* Al$_{2}$Zr$_{5}$C$_{3}$ [R$\bar{3}$m], (0001) surface plane: RPBE (remark: on the Zr side of (0001), nearest to Zr) activation barrier E$_{a}$ for dissociating gaseous H$_{2}$ on the surface, calculated with the RPBE functional 0.184 eV, RPBE transition-state energy for H$_{2}$ dissociation 0.18 eV
* Ti5CN4 [R-3m], (10-110) surface: RPBE (remark: on (1 0 −1 10), next to C and Ti) activation barrier E$_{a}$ for dissociating gaseous H$_{2}$ on the surface, calculated with the RPBE functional 0.78 eV, RPBE transition-state energy for H$_{2}$ dissociation 0.78 eV, final-state energy E$_{FS}$ for H$_{2}$ dissociation (adjacent fragments, RPBE) 0.70 eV
* La$_{4}$SbTe$_{3}$ [I4/mmm], (100) surface plane: RPBE (remark: on (100), next to La) activation barrier E$_{a}$ for dissociating gaseous H$_{2}$ on the surface, calculated with the RPBE functional 1.208 eV, RPBE transition-state energy for H$_{2}$ dissociation 1.21 eV, final-state energy E$_{FS}$ for H$_{2}$ dissociation (adjacent fragments, RPBE) 0.76 eV
* Ti$_{3}$CSb [Cmcm], (010) surface plane: RPBE (remark: on the first side of (010), next to Ti) activation barrier E$_{a}$ for dissociating gaseous H$_{2}$ on the surface, calculated with the RPBE functional 0.026 eV, DFT-RPBE H$_{2}$ dissociation barrier relative to the adsorbed molecule 0.17 eV, RPBE transition-state energy for H$_{2}$ dissociation 0.03 eV, final-state energy E$_{FS}$ for H$_{2}$ dissociation (adjacent fragments, RPBE) -1.09 eV
* Cu2CdGeTeSe3 [Cm], (010) surface: RPBE (remark: on (010), next to Cu) activation barrier E$_{a}$ for dissociating gaseous H$_{2}$ on the surface, calculated with the RPBE functional 1.01 eV, RPBE transition-state energy for H$_{2}$ dissociation 1.01 eV
* Nb$_{2}$BaO$_{6}$ [Pbam], (120) surface plane: RPBE (remark: on (120), next to Nb and O) activation barrier E$_{a}$ for dissociating gaseous H$_{2}$ on the surface, calculated with the RPBE functional 0.72 eV, RPBE transition-state energy for H$_{2}$ dissociation 0.72 eV, final-state energy E$_{FS}$ for H$_{2}$ dissociation (adjacent fragments, RPBE) 0.57 eV
* chalcopyrite MgSiP2 [I-42d], (110) surface: RPBE (remark: on (110), next to Mg and P) activation barrier E$_{a}$ for dissociating gaseous H$_{2}$ on the surface, calculated with the RPBE functional 0.703 eV, RPBE transition-state energy for H$_{2}$ dissociation 0.70 eV, final-state energy E$_{FS}$ for H$_{2}$ dissociation (adjacent fragments, RPBE) 0.66 eV
* PtScGe [Pnma], (101) surface plane: RPBE (remark: on (101), next to Pt and Sc) activation barrier E$_{a}$ for dissociating gaseous H$_{2}$ on the surface, calculated with the RPBE functional 0.38 eV, RPBE transition-state energy for H$_{2}$ dissociation 0.38 eV, final-state energy E$_{FS}$ for H$_{2}$ dissociation (adjacent fragments, RPBE) -0.61 eV
* ErMn2Ge2 [I4/mmm], (103) surface: RPBE (remark: on (103), next to Er and Mn) activation barrier E$_{a}$ for dissociating gaseous H$_{2}$ on the surface, calculated with the RPBE functional 1.07 eV, RPBE transition-state energy for H$_{2}$ dissociation 1.07 eV
* Ru2BeSi [Fm-3m], (110) surface: the study of a molecule's splitting in DFT (RPBE, on a path from the gas that only a learned potential relaxed) (remark: on (110)) activation barrier E$_{a}$ for dissociating gaseous H$_{2}$ on the surface, calculated with the RPBE functional 0.00 eV
* LaIrSi3 [I4mm], (100) surface: RPBE (remark: on (100), nearest to Ir) activation barrier E$_{a}$ for dissociating gaseous H$_{2}$ on the surface, calculated with the RPBE functional 0.19 eV, RPBE transition-state energy for H$_{2}$ dissociation 0.19 eV, final-state energy E$_{FS}$ for H$_{2}$ dissociation (adjacent fragments, RPBE) -0.36 eV
* Zr$_{5}$Sb$_{3}$N [P6$_{3}$/mcm], (10$\bar{1}$0) surface plane: RPBE (remark: on (10−10), nearest to Zr) activation barrier E$_{a}$ for dissociating gaseous H$_{2}$ on the surface, calculated with the RPBE functional 0.07 eV, RPBE transition-state energy for H$_{2}$ dissociation 0.07 eV